a-SiO2 with 4.1 OH/nm², etch step (*O)2SiF2 + HF(g) + H2O(g) → (*O)SiF3 + *OH + H2O(g) (HF breaking the Si-O back bond, with H2O as the proton's relay; once the site has reacted with 1 HF), reactant-state bonds at one Si centre: r(Si–F) = 1.57/1.58 Å, r(Si–O) = 1.59/1.61 Å, cell area = 1.45 nm² | ωB97M-V//r2SCAN+rVV10 (remark: not checked against measurements; one patch of a glass that a learned potential made; one site of one small amorphous model; the surface is metastable, as it has a lower form) | pre-reaction coadsorption energy of both molecules, negative when bound -1.31 eV | overall reaction energy, separated reactants to separated products -0.60 eV | reaction energy with products still adsorbed, relative to the separated reactants -1.10 eV | desorption energy (E_des) of the gas-phase product 0.50 eV